Calculated properties

| Crystal | Space group | Method | Result |
|---|---|---|---|
| Nb4Ni2C | Fd-3m | r2SCAN | nearest neighbours (Nb–C) 2.17 Å; nearest neighbours (Nb–Ni) 2.50 Å |
| Nb5In | Cmmm | r2SCAN | formation energy -0.05 eV/atom |
| Rb2PaIr3O12 | R-3m | r2SCAN | net magnetic moment 0.03 μB/atom |
| Al₄InAg₃Ba₂ | P-4m2, tetragonal | r2SCAN | field gradient Vzz (Ba) 3.67 ×10²¹ V/m²; field gradient's asymmetry (Ba) 0.50; quadrupole coupling size (Ba) 20.9 MHz; highest NQR line (Ba) 10.9 MHz; field gradient Vzz (In) -7.70 ×10²¹ V/m²; field gradient's asymmetry (In) 0.00 |
| Sr2FeN2 | P-1 | r2SCAN | elastic constant (C24) -0.4 GPa; elastic constant (C25) 1.4 GPa; elastic constant (C26) -10.6 GPa; elastic constant (C34) 1.1 GPa; elastic constant (C35) -7.1 GPa; elastic constant (C36) 2.7 GPa |
| MoVTiO₆ | P4₂nm, tetragonal | r²SCAN+SOC | magnetic anisotropy constant -0.25 MJ/m³; magnetic anisotropy energy -0.074 meV per magnetic atom; spin magnetisation 0.24 T |
| MgCuZn11 | C2/m | r2SCAN | states at the Fermi level 0.33 per eV per atom |
| C₁₄H₁₄MnN₂O₅S₂ | C2/c, monoclinic | r²SCAN+rVV10 shifted to the HSE06 gap | refractive index at 589 nm (at 31° from c) 1.60; refractive index at 589 nm (along b) 1.83; refractive index at 589 nm (at 34° from a) 1.95 |
| SrMg2Ag | Cmcm | r2SCAN | mean Bader basin volume (Sr) 22.8 Å³; mean Bader basin volume (Mg) 18.1 Å³; mean Bader basin volume (Ag) 49.2 Å³ |
| Ag₄OF₂ | C2/m, monoclinic | r2SCAN | states at the Fermi level per eV per atom of its element (Ag 4d) 0.027; states at the Fermi level per eV per atom of its element (O 2p) 0.14; states at the Fermi level per eV per atom of its element (F 2p) 0.011 |
| Hf4Ga3Al | Pmm2 | r2SCAN | mean Bader basin volume (Hf) 16.5 Å³; mean Bader basin volume (Ga) 22.0 Å³; mean Bader basin volume (Al) 17.2 Å³ |
| In₂HgTe₂ | P2₁/m, monoclinic | r²SCAN+rVV10 | resistivity times mean free path along worst axis 27.9 ×10⁻¹⁶ Ω m² |